First-principles data

- loss of one H from SiH3OC(CH3)(CHC(CH3)(O))* to form SiH2OC(CH3)(CHC(CH3)(O))* and H* on molybdenum (110): harmonic transition-state theory on optB88-vdW//rev-vdW-DF2 (remark: the same calculation in rev-vdW-DF2 missed its lab check on barriers; a lower, chelated state may have been missed; it probably has a faster way to split) log10 of the forward rate constant in s⁻¹ (200 °C) 12.9, log10 of the forward rate constant in s⁻¹ (300 °C) 13.0, log10 of the forward rate constant in s⁻¹ (400 °C) 13.1
- the reaction CH2CHCHCO* + O* → CHCHCHCO* + OH* on Ru(0001): harmonic transition-state theory on rev-vdW-DF2 (remark: this method missed its lab check on barriers) log10 of the forward rate constant in s⁻¹ (200 °C, per site at unit coverages) -2.4, log10 of the forward rate constant in s⁻¹ (300 °C, per site at unit coverages) 0.3, log10 of the forward rate constant in s⁻¹ (400 °C, per site at unit coverages) 2.2, log10 of the backward rate constant in s⁻¹ (300 °C, per site at unit coverages) 2.7